Simulation summary

We ran MACE-MPA-0 (machine-learned potential) on the point defect Si_Ge[0] in GeSiO4 (P-421m, #113) (pure-element reservoirs, 24-atom supercell) and found that its E_f is -2.8 eV.

When the point defect Ru_Co in Hg2CuTi-type Mn2CoGa (1 out of 8) is calculated with N12 (remark: doubtful), the density of states N(E) averaged over approximately E_F ± 0.4 eV is 0.634 states/eV per atom, the spin polarisation near the Fermi level is 59.96 %, the total magnetic moment per cell is 15.38 Bohr magnetons and the largest on-site spin moment is 2.474 Bohr magnetons.

We ran r2SCAN+D4 on the point defect Se_Te (site 4 of 4) in HgZn3Te4 (P1, #1) (1 out of 16) and found that its substitution energy is -0.3 eV.

We ran DFT-PBEsol on Ti2PdSi2 (P4/mbm, #127) and found that its density of states N(E) averaged over approximately E_F ± 0.4 eV is 0.580 states/eV per atom, its shear modulus (VRH average) is 103.6 GPa, its E_VRH is 258.3 GPa, its elastic tensor component C11 is 306.1 GPa, its elastic tensor component C12 is 111.4 GPa and its elastic tensor component C13 is 118.3 GPa.

When TaMoSi (001) (Pnma, #62) (8.0 Å thick film) is calculated with DFT-PBEsol, the density of states N(E) averaged over approximately E_F ± 0.2 eV is 0.776 states/eV per atom.

We ran r2SCAN+SOC on the point defect Sc_Al[0] in Sc3RuAl2 (P4/mmm, #123) (supercell size: 24 atoms) and found that its density of states N(E) averaged over approximately E_F ± 0.4 eV is 0.521 states/eV per atom.

We ran rMS-RPBEl on the point defect Lu_Sr in SrCuAs (I41md, #109) (1 out of 10) (remark: doubtful: it includes the strain energy of another functional's geometry) and found that its substitution energy is 0.3 eV.

When SnPb5S3Te2Se (Cm) is calculated with hybrid DFT (HSE06), the lowest photon energy hν with α ≥ 10 μm⁻¹ is 1.677 eV, the R(589 nm) is 49.79 %, the index of refraction n for 589 nm light is 5.454, the optical extinction coefficient at a wavelength of 589 nm is 1.340, the index of refraction n for 193 nm light is 0.952 and the optical extinction coefficient at a wavelength of 193 nm is 1.656.

When the point defect Hg_Al in D03-ordered Fe3Al (1 out of 8) is calculated with DFT (r2SCAN), the density of states N(E) averaged over approximately E_F ± 0.4 eV is 0.746 states/eV per atom, the spin polarisation near the Fermi level is -54.97 %, the total magnetic moment per cell is 60.71 Bohr magnetons and the largest on-site spin moment is 2.705 Bohr magnetons.

We ran vdW-DF3-opt2 on the point defect V_In[0] (site 6 of 8) in In8P4As3Sb (Cm, #8) (pure-element reservoirs, 32-atom supercell) (remark: doubtful: it includes the strain energy of another functional's geometry) and found that its E_f is 3.0 eV.

When a two-dimensional (2D) nanosheet of HfZrTi2Se8 (C2/m, #12) (2 monolayers) is calculated with r2SCAN+rVV10 (remark: doubtful: the gap is so narrow that the bands may be crossed or inverted), the theoretical energy band gap is 0.1 eV.

When LuCoH3 (100) (Cmcm, #63) (7.1 Å thick film) is calculated with HSEsol (remark: doubtful: this k-mesh is coarse for a metal), the ionization potential is 3.5 eV.